With r²SCAN+rVV10//rev-vdW-DF2, we obtain for the reaction Ni(acac)* + H* → Ni* + Hacac* on Ni/Si-terminated NiSi(010) (axes b < a < c) (Hacac: acetylacetone (enol), acac: acetylacetonate) (remark: this method puts whole depositions too far uphill) a reaction energy for separately adsorbed reactants and products of -0.39 eV. Calculations on the reaction H2* → 2 H* on Ir(111) precovered with 5.8 N per nm² (1.03 nm² cell) with RPBE//rev-vdW-DF2 (remark: not checked against measurements; a stray imaginary mode, so a lower structure may lie near) yield a reaction energy for separately adsorbed reactants and products of -0.63 eV. With rev-vdW-DF2, we obtain for the reaction Al(CH3)ClF* → Al(CH3)Cl* + F* on Al-terminated D023-ZrAl3(110) (remark: this method puts whole depositions too far uphill) a reaction energy for separately adsorbed reactants and products of 0.26 eV. Calculations on the etch step (*N)2SiCl2 + HCl(g) → (*N)SiCl3 + *NH (HCl breaking the Si-N back bond; once the site has reacted with 1 HCl; the site also has a dative bond to *NH2) on β-Si3N4(0001) surface with 6.0 Cl atoms and 6.0 NH groups per nm² (A_cell = 1.50 nm²) with RPBE//r²SCAN+rVV10 (remark: not checked against measurements; other bonds change too) yield a reaction energy from separated reactants to product at the most favorable site found of -1.41 eV. Calculations on the surface dissociation step SiCl2F* + * → SiClF* + Cl* on Si/Ti-terminated Ti5Si3(0001) with rev-vdW-DF2 (remark: not checked against measurements; the program warned about an electronic state) yield a reaction energy for separately adsorbed reactants and products of -1.41 eV. Calculations on the formation of H* and Si* from SiH* on a CoSi2(110) slab whose termination exposes both Co and Si atoms with rev-vdW-DF2 (remark: not checked against measurements) yield a reaction energy for separately adsorbed reactants and products of 0.36 eV. Calculations on the reaction Si-C + H2S → Si-SH + H-C of one molecule with one Si-C bond in amorphous organosilicate dielectric (SiCOH) with a CH2 bridge fraction of 0.25 (model composition Si32C16O48H32) (single site chosen for a low-energy transition state: bond length 1.87 Å, Si under attack with 2 O and 2 C neighbors, departing C with 2 H and 2 Si neighbors and angles to the bond of 109°, 110° and 111°) with rev-vdW-DF2 on r²SCAN+rVV10 geometries (remark: the same calculation in r2SCAN+rVV10 missed its lab check on reaction energies; the glass is a bond-switching model) yield a Δ_rE relative to the infinitely separated molecule and glass, negative if exoergic of 0.38 eV. Calculations on the reaction CH3C(CH3)CH3* → CH3C(CH2)CH3* + H* on Al-terminated NiAl(100) with RPBE//rev-vdW-DF2 (remark: not checked against measurements) yield a reaction energy for separately adsorbed reactants and products of -0.31 eV. With rev-vdW-DF2, we obtain for the reaction Al(C2H5)2(Cp)* → Al(C2H5)(Cp)* + C2H5* on Al-terminated Ni2Al3(10-11) (remark: this method puts whole depositions too far uphill; an adsorbate's ring lies on the surface, and has nearly left its metal) a reaction energy for separately adsorbed reactants and products of -0.50 eV. With r²SCAN+rVV10, we obtain for the reaction O-H* + O-Cu(hfac)* → (O)2Cu* + Hhfac (later ligand exchange; following O-H* + Cu(hfac)2 → O-Cu(hfac)* + Hhfac; the grafted Cu is bonded to one O and one OH of the surface) on amorphous SiO2 with 4.1 OH/nm² (in-plane supercell area 1.45 nm²) (remark: not checked against measurements; may be largely strain; one patch of a glass that a learned potential made) a reaction energy with products at infinite separation of 1.95 eV, a reaction energy with products still adsorbed of 0.97 eV and an E_des of the gaseous product of 0.98 eV. With RPBE//rev-vdW-DF2, we obtain for the reaction Hf(CH3O)(MeCp)(CH3)* → Hf(MeCp)(CH3)* + CH3O* on Hf/N-terminated HfN(100) (remark: this method puts whole depositions too far uphill) a reaction energy for separately adsorbed reactants and products of 0.13 eV. Calculations on the reaction Sc-O + HF → Sc-F + H-O of one molecule with one Sc-O bond in amorphous Sc2O3 (at one 2.03 Å bond picked as typical, with the attacked Sc bonded to 6 O, and the leaving O to 4 Sc at angles of 92°, 98° and 119° to the bond) with PBE0-D3(BJ) on r²SCAN+rVV10 geometries (remark: the same calculation in r2SCAN+rVV10 missed its lab check on reaction energies; a learned potential made the glass; other bonds change too; the search is unsure in glasses with a metal; the molecule falls apart with no barrier; the attacked bond doesn't fully break; includes a lasting rearrangement of the glass) yield a Δ_rE relative to the infinitely separated molecule and glass, negative if exoergic of -0.01 eV. With r²SCAN+rVV10, we obtain for the reaction Si2Cl6 → SiCl3* + SiCl3* (dissociative adsorption; SiCl3 = trichlorosilyl) on unpassivated InP(110) surface (in-plane supercell area 1.47 nm²) (remark: not checked against measurements) a reaction energy relative to the separated reactants of -1.69 eV. Calculations on the reaction GeH4(g) → GeH3* + H* (dissociative adsorption) at two neighbouring top atoms (bare Si and bare Si) on 4H-SiC(0001) with H on all other sites (in-plane supercell area 0.98 nm²) with RPBE//r²SCAN+rVV10 (remark: not checked against measurements; its electronic state is in doubt) yield a reaction energy at the most stable site found, from separated reactants to product of -2.50 eV. Calculations on the reaction HCOOH* → COOH* + H* on Ru(0001) precovered with 1.3 dmbd per nm² (1.59 nm² cell, dmbd: 2,3-dimethylbutadiene) with RPBE//rev-vdW-DF2 (remark: not checked against measurements) yield a reaction energy for separately adsorbed reactants and products of -0.63 eV. With r²SCAN+rVV10, we obtain for the reaction PH2* + H* → PH* + H2(g) (elimination from an adsorbed fragment; the group's H leaves with the other site's H, and its P atom bonds to that site) at two bonded surface atoms (Ga-PH2 and P-H) on (110)-oriented GaP surface, otherwise free of adsorbates (A_cell = 1.25 nm²) (remark: not checked against measurements; the surface rearranged as it relaxed) a reaction energy ΔE with the products at infinite separation of 1.18 eV, a ΔE_rxn to the adsorbed products, prior to product desorption of 1.14 eV and a desorption energy E_des of the gaseous product of 0.04 eV.